Simulation summary

Crystal, Method, Average Bader atomic charge of Cd [e], Average Bader atomic charge of Te [e], Average Bader atomic charge of Se [e]
a random zinc-blende CdTe0.667Se0.333 alloy, r²SCAN, 0.69, -0.62, -0.82